Simulation summary

optB88-vdW run on orthorhombic Ti2TaNbAl10Hg2 [Pmm2], closely spaced impurity pair finished: DOS near EF (about ±0.4 eV) = 0.508 states/eV per atom
PET-OMat-S (machine-learned potential) run on tetragonal Pt8Ag [I4/mmm], neutral Pt vacancy defect (next to 2 Ag and 8 Pt), Pt-rich limit, 27-atom supercell finished: defect formation energy = 0.8 eV
HSE run on tetragonal Y2Ir5P2 [P4/mmm] finished: DOS near EF (about ±0.4 eV) = 0.247 states/eV per atom
GGA-PBEsol run on trigonal MoRu5Co [P3m1] finished: unit-cell parameter a = 2.689 angstrom, lattice constant c = 29.55 angstrom
GGA-PBEsol run on Sn3Ge9Si2 [P1], neutral Ge vacancy (site 4 of 9), 28-atom cell, from the pure elements finished: defect formation energy = 1.8 eV
MACE-MPA-0 (machine-learned potential) run on monoclinic Y2LuScO6(010) [P21/c], slab thickness = 8.2 Å finished: specific surface energy = 1.3 J/m^2
TM run on hexagonal HfTe [P-6m2] finished: DOS near EF (about ±0.2 eV) = 0.126 states/eV per atom
GGA-PBEsol run on CsYIn2Br6 [R3], neutral Y-on-In antisite (site 2 of 2), 30-atom cell, from the pure elements finished: defect formation energy = 0.0 eV
MS1 run on trigonal TiPt2SSe5 [P3m1], I atom occupying a S lattice site, 1-in-4 replacement finished: DOS near EF (about ±0.4 eV) = 0.333 states/eV per atom
PET-OMAD-S (machine-learned potential) run on BaCaAg2As2 [P-3m1] finished: Voigt–Reuss–Hill shear modulus = 31.62 GPa, aggregate Young's modulus Y (VRH) = 78.94 GPa, elastic modulus C11 = 124.2 GPa, elastic modulus C12 = 42.35 GPa, elastic modulus C13 = 29.19 GPa, elastic modulus C33 = 58.15 GPa
HSE run on rhombohedral Ca4Au2Ge [R-3m] finished: DOS near EF (about ±0.4 eV) = 0.305 states/eV per atom
HSE run on trigonal CuGe4 [P3121] finished: calculated band gap = 0.0 eV
r²SCAN run on cubic Zr6PdIn [Pm-3], neutral Pd vacancy defect, supercell size: 32 atoms finished: mean outward relaxation of the nearest neighbours around the defect = 0.073 angstrom, max. displacement of host atoms = 0.076 angstrom
BLYP run on trigonal Rb2NaIrCl6(11-20) [P-3m1], slab thickness = 7.0 Å finished: ionization potential (IP) = 4.9 eV
r²SCAN run on D019 Ti3Sn [P63/mmc], Ag substituting for Sn, 25% Ag finished: unit-cell parameter a = 5.857 angstrom, lattice constant c = 4.748 angstrom, average distance from the dopant site to its 12 nearest neighbors = 2.923 angstrom, change in average atomic volume = -1.095 %
GGA-PBEsol run on monoclinic Ag4Hg2SiGeS2Te6 [Cm] finished: V/N = 28 Å³ per atom
GGA-PBEsol run on trigonal Sc2HfN3 [P-3m1], neutral Sc vacancy defect, 24-site supercell, all Δμ = 0 relative to the elemental phases finished: defect formation energy = 5.6 eV
optPBE-vdW run on monoclinic MgCd3HgO5 [Cm] (remark: doubtful: the cell and its end members may not have kept one structure) finished: mixing energy relative to MgCd4O5 and MgHg4O5 in the I4/m structure = 8.042 meV atom⁻¹
r²SCAN run on orthorhombic BaPt2Cu2Au [Cccm] finished: formation energy from the elements = -0.4 eV per atom
HISS run on trigonal PdAuNiSn2(11-20) [P3m1], slab thickness = 8.7 Å finished: DOS near EF (about ±0.2 eV) = 0.318 states/eV per atom
r²SCAN+D3(BJ) run on tetragonal MgV2O4 [I41/amd], Ca atom occupying a Mg lattice site, 1-in-4 replacement (remark: not the ground state) finished: DOS near EF (about ±0.4 eV) = 0.392 states/eV per atom, spin polarization around the Fermi energy = 99.88 %, total spin magnetic moment of the cell = 16 μ_B, highest spin moment of any atom = 1.664 μ_B
r²SCAN run on tetragonal Y5PdAl4 [P4/mmm] finished: unit-cell parameter a = 3.574 angstrom, lattice constant c = 18.02 angstrom
HISS+SOC run on monoclinic BaAgSbSe3(010) [P21/m], slab thickness = 10.6 Å finished: electron affinity = 3.4 eV
r²SCAN run on cubic K2NbRuO6 [Fm-3m], neutral O vacancy defect, supercell size: 30 atoms finished: mean outward relaxation of the nearest neighbours around the defect = 0.124 angstrom, max. displacement of host atoms = 0.168 angstrom
GAM run on tetragonal perovskite strontium hafnate, Na atom occupying a Hf lattice site, doped with 25% sodium finished: total spin magnetic moment of the cell = 3.002 μ_B, highest spin moment of any atom = 0.480 μ_B
r²SCAN run on orthorhombic YCu4Ga [Cmmm], Zn atom occupying a Ga lattice site, 1-in-6 replacement finished: ΔE_sub = 0.5 eV
r²SCAN+D3(BJ) run on orthorhombic GeSeTe [Pmm2], atomically thin sheet, 5 ML finished: nearest-neighbor distance averaged over all atoms = 2.470 angstrom, z_max − z_min of the atomic positions = 26.76 angstrom, average spacing between adjacent layers = 5.885 angstrom
GGA-PBEsol run on inverse Heusler Mn2CoGa (remark: doubtful) finished: V/N = 11 Å³ per atom
SevenNet-l3i5 (machine-learned potential) run on orthorhombic TiCoCu2 [Fmmm] finished: Voigt–Reuss–Hill shear modulus = 34.35 GPa, aggregate Young's modulus Y (VRH) = 96.07 GPa, elastic modulus C11 = 177.9 GPa, elastic modulus C12 = 169.1 GPa, elastic modulus C13 = 129.3 GPa, elastic modulus C33 = 206.9 GPa
GGA-PBEsol run on orthorhombic PtSnSe(100) [Pca21], slab thickness = 6.3 Å finished: specific surface energy = 0.9 J/m^2
GGA-PBEsol run on cubic CoPt7 [Fm-3m], Cu atom occupying a Co lattice site, 1-in-4 replacement finished: ΔE_sub = -0.5 eV
PET-MAD-S 1.6 (machine-learned potential) run on cubic Hf2Pd [Fd-3m], neutral antisite Pd on the Hf sublattice (14-fold site), Hf-rich limit, 24-atom supercell finished: defect formation energy = 0.9 eV